{"compound": "Σ5 (210)[001] symmetric tilt coincidence-site-lattice boundary in CsCl-type NiAl with Mn occupying the Al site", "system": "segregation site: most open Al, boundary area per solute atom = 0.73 nm²", "method": "DFT (r2SCAN)", "remark": "not checked against measurements", "segregation energy from a substitutional site in bulk NiAl (negative if bound) [eV]": -0.08}
{"compound": "Ti substituting for Ni at the coincidence interface of NiAl(110) with Si-terminated 3C-SiC(111)", "system": "substituting on the most open Ni site, one solute atom per 1.16 nm², matched at 10:14 surface cells, rotated by 10.9°, SiC strained by 1.4% and -0.6%", "method": "DFT (r2SCAN)", "remark": "not checked against measurements; an idealized interface, with no sites tried inside the SiC", "segregation energy from a substitutional site in bulk NiAl (negative if bound) [eV]": -2.29}
{"compound": "Ta replacing Al at the coincidence interface of NiAl(110) with O-terminated α-quartz SiO2(0001)", "system": "1.74 nm² of interface per solute atom, surface cell ratio 15:8, relative rotation 30°, residual SiO2 strain 2.9% / 0.8%", "method": "DFT (PBEsol)", "remark": "not checked against measurements; an idealized interface, with no sites tried inside the SiO2; the partner has distorted", "segregation energy from a substitutional site in bulk NiAl (negative if bound) (most stable site) [eV]": -0.79}